r2SCAN+rVV10 run on antiparallel heterobilayer of MgBr2 (top) and GaSe (bottom) under the AbbA BaC → AbbA CbA sliding transition, sites labeled bottom to top, uppercase for anions and lowercase for cations, strained to the same lattice parameter (remark: not checked against measurements) finished: barrier for layer sliding away from the AbbA BaC registry = 11.57 meV per unit cell, sliding barrier per area (out of AbbA BaC stacking) = 0.938 meV/Å², sliding barrier out of AbbA CbA stacking = 11.14 meV per unit cell